Computed values

| crystal | space group | method | mean atomic volume [Å³/atom] |
|---|---|---|---|
| tetragonal Cd₂Hg₂S₂SeTe | P4/mmm | HSE06 | 23 |